* the reaction Ta(N(CH3)2)4* → Ta(N(CH3)2)3* + N(CH3)2* on N-terminated ε-TaN(10-11): RPBE//rev-vdW-DF2 (remark: this method puts whole depositions too far uphill) reaction energy E_rxn, non-interacting separate adsorbates -1.85 eV
* bare TiN(100), reaction RuCp2 → C10H9Ru* + H* (by C-H scission, with the H going to the surface's N; RuCp2 = bis(cyclopentadienyl)ruthenium) at a full inhibitor layer of butanethiol (bound by BuSH → C4H9S* + ½ H2; 5.6 per nm²), less one molecule per cell,, 1.78 nm² cell: r2SCAN+rVV10 (remark: not checked against measurements; other bonds change too; the reference layer relaxed to a lower form) ΔE_r for forming the adsorbed products from the non-interacting reactants 2.40 eV
* reaction PhEt* + O* → cyclo[C(CHCH3)CHCHCHCHCH]* + OH* on Ru(10-11), PhEt: ethylbenzene: RPBE//rev-vdW-DF2 (remark: not checked against measurements) reaction energy E_rxn, non-interacting separate adsorbates 0.09 eV
* non-crystalline SiO2 with 4.1 surface OH groups per square nanometer, reaction [C6H4N3]* + MoO2Cl2 → Cl* + [C6H4N3]MoO2Cl at a full inhibitor layer of benzotriazole (bound by benzotriazole + OH* → C6H4N3* + H2O; 2.1 per nm²), less one molecule per cell,, 1.45 nm² periodic slab model: HSE06-D3(BJ)//r2SCAN+rVV10 (remark: not checked against measurements; one patch of a glass that a learned potential made; the reference layer relaxed to a lower form; the separated products may be too high; the slab has a lower form) reaction energy from the separated reactants to the separated products 0.83 eV